Simulation summary

Crystal & Space group & System & Method & Remark & Result \\
\hline
CaLa$_2$O$_2$ & I4/mmm, tetragonal & - & r2SCAN & - & cell volume per atom 30.4 Å^3/atom \\
Al$_2$SnTe & I$\bar{4}$2d, tetragonal & - & r2SCAN+rVV10 & - & calculated density 4.15 g/cm³; energy above the lowest-energy combination of other phases 82 meV per atom; cohesive energy E$_c$ 3.50 eV atom⁻¹ \\
BeAl$_2$SiN$_4$ & Pc, monoclinic & - & r2SCAN & - & formation enthalpy -1.50 eV atom⁻¹ \\
Sc$_{17}$RuMo$_3$O$_{36}$ & P1, triclinic & - & r2SCAN & the magnetic order is undecided & total magnetic moment per atom 0.05 Bohr magnetons per atom \\
LiSn$_4$Te$_5$ & I4/mmm, tetragonal & - & r2SCAN+rVV10 & - & total magnetic moment per atom 0.00 Bohr magnetons per atom \\
SrPd$_4$Te$_2$ & P4$_2$/mnm, tetragonal & - & r2SCAN & - & bulk modulus B 97 GPa \\
NiAs-type TiSb & P63/mmc & (10-11) surface & PBEsol & - & γ$_{surf}$ 1.16 J m⁻² \\
Ba$_2$SiTe$_4$ & P2$_1$/m, monoclinic & - & r2SCAN & - & formation enthalpy -1.28 eV atom⁻¹ \\